{"formula": "TaFePt14", "sg": "P4/mmm", "case": "V_Pt (q = 0) (site 3 of 5), 32-atom supercell", "xc": "DFT-PBEsol", "remark": "doubtful", "total spin magnetic moment of the cell [μ_B]": 8.239}
{"formula": "Mn3Co(110)", "sg": "Fm-3m", "case": "7.9 Å thick film", "xc": "DFT-r2SCAN", "electronic DOS in a window of about ±0.2 eV centered on the Fermi energy [states/eV per atom]": 0.566, "spin polarization around the Fermi energy [%]": -40.37, "largest atomic spin magnetic moment [μ_B]": 3.966}